DFT results

Within r2SCAN meta-GGA, ScTi2Mn (Cmcm) is found to have a formation energy of 0.0 eV per atom.

YFeRhGe2 (P4/nmm) was studied in r2SCAN meta-GGA, where its calculated band gap equals 0.0 eV.